Computed values

TaNbAsP (Imm2), -2% (001) biaxial strain; PBE; DOS within ~0.2 eV of EF: 0.165 states/eV per atom; strain energy: 14.70 meV atom⁻¹; mean in-plane stress σ∥ (positive = tensile): -6.974 GPa